formula & case & theory & remark & result \\
\hline
a-SiCN:H with 39 at.% H (modeled as Si36N22C28H54) & reaction Si-N + H2 → Si-H + H-N of one molecule with one Si-N bond, at one 1.73 Å bond picked as typical, with the attacked Si bonded to 2 N and 2 C, and the leaving N to 1 H and 2 Si at angles of 121° and 123° to the bond & PBE0-D3(BJ) on r2SCAN+rVV10 geometries & barely checked against measurements; the glass is a bond-switching model; probably about 0.2 eV too low, to judge by coupled cluster on molecules & transition state energy ETS (referenced to the free gas and pristine glass) 2.15 eV; activation energy Ea from the lowest-energy pre-reaction state at the bond 2.23 eV \\
SiO2 (amorphous, densified) & reaction Si-O + HF → Si-F + H-O of one molecule with one Si-O bond, mean over 3 typical bonds & r2SCAN+rVV10 & barely checked against measurements; the glass is a bond-switching model; probably about 0.2 eV too low, to judge by coupled cluster on molecules; at some sites the attacked bond doesn't fully break & transition state energy ETS (referenced to the free gas and pristine glass) 1.02 eV; activation energy Ea from the lowest-energy pre-reaction state at the bond 0.97 eV \\
Ru (0001), bare & reaction [C4H9S]* + Ru(chd)(CO)3 → [C4H9S]Ru(chd)(CO)2* + CO (Ru(chd)(CO)3 = tricarbonyl(1,3-cyclohexadiene)ruthenium) at a full inhibitor layer of butanethiol (bound by BuSH → C4H9S* + ½ H2; 5.7 per nm²), less one molecule per cell,, 1.57 nm² cell & optB88-vdW//r2SCAN+rVV10 & not checked against measurements; the top may be a constrained point on the way into the layer & apparent activation energy relative to the separated reactants 3.03 eV \\
W (110), bare & reaction TaCl5 → TaCl4* + Cl* at a full inhibitor layer of butanethiol (bound by BuSH → C4H9* + S* + ½ H2; 2.7 per nm²), less one molecule per cell,, 1.48 nm² cell & rev-vdW-DF2//r2SCAN+rVV10 & not checked against measurements; an unconfirmed saddle; the inhibitors move aside, over an unknown barrier & apparent activation energy relative to the separated reactants -2.70 eV; reaction barrier from the adsorbed state 0.38 eV \\
a-HfO2 with a surface OH coverage of 6.7 per nm² & reaction [C5H9O2]* + HfCp(NMe2)3 → NMe2* + [C5H9O2]Hf(C5H5)(NMe2)2* (HfCp(NMe2)3 = (cyclopentadienyl)tris(dimethylamido)hafnium) at a full inhibitor layer of pivalic acid (bound by tBuCOOH + OH* → C5H9O2* + H2O; 3.3 per nm²), 1.19 nm² cell & optB88-vdW//r2SCAN+rVV10 & not checked against measurements; from a constrained structure, not a true saddle; one patch of a glass that a learned potential made & apparent activation energy relative to the separated reactants 2.01 eV; reaction barrier from the adsorbed state 2.94 eV \\
bare TiN(100) & reaction MoO2Br2 → MoO2Br* + Br* at a full inhibitor layer of acetylacetone (enol) (bound by Hacac → C5H7O2* + ½ H2; 3.4 per nm²), 1.78 nm² cell & optB88-vdW//r2SCAN+rVV10 & not checked against measurements; from a constrained structure, not a true saddle; its electronic state is in doubt & apparent activation energy relative to the separated reactants -0.02 eV; ΔETS = ETS(with inhibitor) − ETS(without inhibitor), best site on each surface 3.69 eV \\
a-Al2O3 with a surface OH coverage of 7.2 per nm² & reaction O-H* + MoCl5 → O-MoCl4* + HCl at a full inhibitor layer of 1,3-diisopropylimidazol-2-ylidene (bound by IiPr → IiPr*; 0.9 per nm²), 1.11 nm² cell & rev-vdW-DF2//r2SCAN+rVV10 & not checked against measurements; one patch of a glass that a learned potential made; the slab has a lower form & apparent activation energy relative to the separated reactants -1.35 eV; reaction barrier from the adsorbed state 0.53 eV; ΔETS = ETS(with inhibitor) − ETS(without inhibitor), best site on each surface -0.33 eV; energy change of reaction from isolated reactants to adsorbed products -2.20 eV; energy of the separated products relative to the separated reactants -1.82 eV \\
a-MgAl2O4 & reaction Mg-O + H2O → Mg-OH + H-O of one molecule with one Mg-O bond, at one 2.08 Å bond picked as typical, with the attacked Mg bonded to 5 O, and the leaving O to 1 Al and 3 Mg at angles of 89°, 109° and 128° to the bond & r2SCAN+rVV10 & barely checked against measurements; a learned potential made the glass; other bonds change too; probably about 0.2 eV too low, to judge by coupled cluster on molecules; the search is unsure in glasses with a metal & transition state energy ETS (referenced to the free gas and pristine glass) 1.20 eV \\